DFT results

revPBE run on trigonal Ga3NP2 in P3m1 finished: formation energy per atom = -0.2 eV atom⁻¹
GFN1-xTB (tight binding) run on TiO2(B), -1.2% biaxial strain in the (010) plane (remark: doubtful) finished: conduction-band effective mass = 2.43 m_e; vs experiment: unstrained TiO2 (anatase, I41/amd): electron mass = 1 m_e (approximate)